We ran HSE on cubic MgSiF6 (magnesium silicofluoride) in Fm-3m, no. 225 and found that its calculated band gap is 10.0 eV.
When monoclinic Cs2WO4 (caesium tungstate) in C2/m, no. 12 is calculated with r2SCAN+rVV10, the shear modulus is 9 GPa and the Young's modulus is 25 GPa.
We ran HSE on CaHgF4 in Cmmm and found that its volume is 16 Å³ per atom.
When PbBr3 in Pm-3m is calculated with r2SCAN+rVV10, the density is 4.19 g/cm³, the energy above competing phases is 270 meV/atom, the cohesive energy is 2.41 eV/atom and the states at Fermi level is 0.35 per eV per atom.